Computed values

Formula & Space group & Method & Remark & ΔE_mix vs. Cm Cd₆S₅Se and Cm Cd₆Te₅Se [meV per atom] \\
\hline
Cd₆Te₂S₃Se & Cm & PBE & doubtful: it includes the strain energy of another functional's geometry & 20.00 \\